Calculated properties

1. BaGa2SnSe6 [P1]: r²SCAN+rVV10 D_calc 5.22 g/cc, energy above the convex hull of competing phases 25 meV atom⁻¹, atomisation energy per atom 3.80 eV atom⁻¹ [measured: BaGa2SnSe6 (trigonal, R3): density 5.253 g/cm³ (153 K, calculated from X-ray cell)]
2. Li4NiFe3O8 [Cm, monoclinic]: DFT (r2SCAN) D_calc 3.69 g/cc, energy above the convex hull of competing phases 40 meV atom⁻¹, atomisation energy per atom 4.78 eV atom⁻¹
3. ReOs3B [P6_3mc, hexagonal]: DFT (r2SCAN) D_calc 20.12 g/cc, energy above the convex hull of competing phases 71 meV atom⁻¹, atomisation energy per atom 7.72 eV atom⁻¹, density of states at the Fermi energy 0.48 per eV per atom
4. NaVTeO6 [P3, trigonal]: DFT (PBEsol) D_calc 4.26 g/cc
5. K2Ti(BO3)2 [P-3m1, trigonal]: r²SCAN+rVV10 D_calc 2.91 g/cc, atomisation energy per atom 6.02 eV atom⁻¹
6. AgSbTeSe [R3m, rhombohedral]: HSE06+D3 D_calc 7.41 g/cc
7. Ba4Ni3O9 [C2]: r²SCAN+U D_calc 6.32 g/cc, energy above the convex hull of competing phases 22 meV atom⁻¹
8. spinel ZnCr2Se4: DFT (PBE) D_calc 5.43 g/cc, energy above the convex hull of competing phases -11 meV atom⁻¹, atomisation energy per atom 3.42 eV atom⁻¹ [measured: density 5.49 g/cm³ (spinel, pycnometric)]